Simulation summary

## the reaction CH3OH* → CH3O* + H* on Al/Sc-terminated Al3Sc(111)
optB88-vdW//rev-vdW-DF2 results
remark: the same calculation in rev-vdW-DF2 missed its lab check
activation barrier relative to the adsorbed reactant: 0.59 eV
transition-state level on the energy profile, with the gas-phase reactant as zero: -0.34 eV

## LiIrIn2 in Fm-3m, r2SCAN structure
r2SCAN+SOC + Boltzmann transport with a constant relaxation time results
remark: the same calculation in r2SCAN missed its lab check on Hall coefficients for a constant mean free path
295 K ordinary Hall coeff. (low field, − for electrons, + for holes): 1.41 ×10⁻¹⁰ m³/C